Calculated properties

When Lu6TaO12 (space group R-3, no. 148) (-3% (0001) biaxial strain) is calculated with vdW-DF2, the mean density of states in a window of roughly ±0.4 eV centred on E_F is 0.422 states/eV per atom.

We ran DFT-LDA on Mn3Al2B2 (space group Cmmm, no. 65) (alternating spin-up and spin-down (001) planes) and found that its mean density of states in a window of roughly ±0.4 eV centred on E_F is 0.737 states/eV per atom and its maximum atom-resolved spin moment is 1.206 Bohr magnetons.

When IrTl2BiO8 (space group Cmmm, no. 65) is calculated with DFT-LDA, the mean density of states in a window of roughly ±0.4 eV centred on E_F is 0.411 states/eV per atom.

When Fe6In2SnPb3 (space group Imm2, no. 44) (under 9 GPa pressure) is calculated with DFT (PBEsol) (remark: not the ground state; doubtful: the average over energy may be far from the value at the Fermi level itself, and can even change the other way), the mean density of states in a window of roughly ±0.4 eV centred on E_F is 0.699 states/eV per atom.

When Nb4Co3Ni3Cu2 (space group Pm, no. 6) (+0.8% (001) biaxial strain) is calculated with DFT (PBEsol), the mean density of states in a window of roughly ±0.4 eV centred on E_F is 1.249 states/eV per atom, the energy relative to the unstrained structure is 2.068 meV atom⁻¹ and the average in-plane stress (σ_xx + σ_yy)/2 (tensile > 0) is 3.249 GPa.

When CaCu3Si2 (space group P63/mmc, no. 194) is calculated with DFT (PBEsol), the mean density of states in a window of roughly ±0.4 eV centred on E_F is 0.338 states/eV per atom and the ΔE relative to P6/mmm is -12.40 meV atom⁻¹.

We ran r2SCAN+D3(BJ) on Mo3Pt5 (space group Pbam, no. 55) and found that its mean density of states in a window of roughly ±0.4 eV centred on E_F is 0.964 states/eV per atom and its ΔE relative to P4/mmm is 102.9 meV atom⁻¹.

When Ti5Cu6Al (space group Immm, no. 71) is calculated with DFT (PBEsol), the mean density of states in a window of roughly ±0.4 eV centred on E_F is 0.932 states/eV per atom, the electron spin polarization in an energy window around E_F is 7.52 %, the arithmetic mean of the Voigt and Reuss shear moduli is 45.96 GPa, the VRH-averaged elastic modulus E is 124.5 GPa, the maximum atom-resolved spin moment is 0.745 Bohr magnetons and the Poisson's ratio (Voigt–Reuss–Hill average) is 0.355.

When Sn5SSe5Te4 (space group P3m1) is calculated with r2SCAN+D3(BJ), the mean density of states in a window of roughly ±0.4 eV centred on E_F is 0.237 states/eV per atom.

When CoCuO4 (space group I41md) (at 8 GPa) is calculated with HSE06 hybrid DFT, the mean density of states in a window of roughly ±0.4 eV centred on E_F is 0.076 states/eV per atom, the electron spin polarization in an energy window around E_F is 60.66 % and the maximum atom-resolved spin moment is 0.908 Bohr magnetons.

When C8H6As2O2Te4 (space group P-1, no. 2) (under 1.5 GPa pressure) is calculated with rVV10, the mean density of states in a window of roughly ±0.4 eV centred on E_F is 0.146 states/eV per atom.

We ran r2SCAN meta-GGA on In4B2P5Sb (space group P3m1) (on the lattice of Ga4B2P5Sb) (remark: doubtful) and found that its mean density of states in a window of roughly ±0.4 eV centred on E_F is 0.121 states/eV per atom.